Simulation summary

AgHfZr2 (P4/mmm) by DFT (r2SCAN) → volume 21 Å³ per atom
RhRu6Pt (P-6m2), on the lattice of RhCo6Pt by DFT (PBEsol) → bulk modulus 687 GPa
Fe6N (P-31m) by SevenNet-l3i5 (machine-learned potential) → formation energy -0.1 eV per atom
SrPb2Te3 (P-3m1) by HSE12s → theoretical band gap 1.7 eV
AsGa2P (P3m1), on the lattice of In2PAs by GFN1-xTB (tight binding) → lowest optical phonon at the zone centre (negative if imaginary) 48.08 cm⁻¹
Sn2Pb3Se3Te2 (R-3m) by DFT (r2SCAN) → formation energy -0.5 eV per atom
Co2Mo3Nb4 (P-3m1) by PBEsol+SOC → density of states within about 0.2 eV of the Fermi level 1.033 states/eV per atom, largest spin moment on one atom 1.075 μB, largest orbital moment on one atom, in size 0.063 μB
NbS (P63/mmc), started as wurtzite by DFT (PBEsol) (remark: doubtful) → density of states within about 0.2 eV of the Fermi level 1.071 states/eV per atom